Simulation summary

HSE06 ΔSCF on r²SCAN+rVV10 geometries run on hydroxylated monoclinic HfO2(-111), with 2.3 terminal OH, 2.3 bridging OH and 2.3 H2O per nm², surface Hf atom (bonded to 6 O, and to O of the adsorbate; 1.9 Å below the adsorbate-free surface's top heavy atom) beside the adsorbed product of the step O-H* + AlMe2(OiPr) → O-AlMe(OiPr)* + CH4, coverage 0.76 per nm² (remark: its lab check passed, but had no case like this; its calibration, in a metal, may not carry over; the product may have lower forms; less sure for a transition metal in a compound) finished: binding energy E_b of the hafnium 4f7/2 level with respect to the vacuum level of the surface without adsorbates (calibrated to one measured line) = 21.13 eV